Simulation summary

(101) face of alpha-cristobalite SiO2 carrying 4.9 hydroxyls per square nanometre as single silanols, C atom (in C4H11O2Si; bonded to 3 H and O) of the adsorbed product of the step O-Si(nPr)(OMe)2* + H2O → O-Si(nPr)(OH)(OMe)* + MeOH (earlier: Si(nPr)(OMe)3 binds at O-H and loses OMe as MeOH), adsorbed at a surface density of 0.61 × 10¹⁴ per cm² by r2SCAN on r2SCAN+rVV10 geometries (remark: the product may have lower forms) => Bader atomic charge q(C) in the electronic ground state 0.53 e, final-state partial charge on C from Bader analysis, including the charge of the core hole -0.55 e, change in adsorbate Bader electron population from the ground state to the core-hole state (overestimates electron transfer) 0.08